Simulation summary

r2SCAN+rVV10 gives LaMg2Ag4 (space group No. 139) an E_f of -0.27 eV atom⁻¹.
r2SCAN+D3(BJ)-ATM predicts that Rb2Ba2BiSb (space group P-4m2) has a theoretical lowest direct band-gap energy E_dir of 1.185 eV.
PBEsol predicts that half-Heusler NbIrSn has a lowest Γ-point phonon frequency excluding acoustic modes (imaginary reported as negative) of 190.5 cm⁻¹, a lattice thermal conductivity at room temperature, averaged over x, y and z of 20.07 W/m·K, a mean phonon thermal conductivity κph at room temperature, excluding phonon-isotope scattering of 20.54 W/m·K and a birefringence (ne − no) of 0.000.
PBEsol gives La4Ti3O12 (space group No. 148) (+2.4% biaxial strain in the (11-20) plane) (remark: without LO-TO splitting) a highest phonon wavenumber at q = 0 (without LO–TO splitting) of 724 cm⁻¹.
OFR2 gives CuRh2Al (space group No. 225) a V/N of 12.9 A^3/atom.
TPSS gives TaTi2Mo3 (space group No. 123) a V/N of 16.0 A^3/atom.
HSE06 gives Rb2TeO2F4 (space group No. 87) a theoretical lowest direct band-gap energy E_dir of 5.416 eV.
HSE06 gives CdY2PbO6 (space group No. 146) (remark: without LO-TO splitting) a highest phonon wavenumber at q = 0 (without LO–TO splitting) of 584 cm⁻¹.
PET-OMat-S (machine-learned potential) gives Ca2N2H (space group No. 15) a bulk modulus B of 53 GPa.
r2SCAN-L predicts that ZnZr3Ti2 (space group No. 123) has an electronic DOS in a window of about ±0.2 eV centered on the Fermi energy of 1.391 states/eV per atom.
PET-MAD-S 1.6 (machine-learned potential) predicts that CoGe2 (cobalt digermanide) (space group No. 64) (-1.5% biaxial strain in the (100) plane) has a V/N of 13.8 A^3/atom.
LDA predicts that Ga2Al3As4P (space group No. 160) (remark: doubtful: it includes the strain energy of another functional's geometry) has an E_f of -0.43 eV atom⁻¹.